Calculated properties

## InGaZnO4 in a low-density amorphous state at 5.53 g/cm³, O atom (bonded to 1 In, 1 Ga and 1 Zn at 1.83 to 2.07 Å), defect-free, quenched sample 6
LAK on r2SCAN geometries results
remark: such values missed their lab check; a learned potential made the glass
¹⁷O C_Q: 4.71 MHz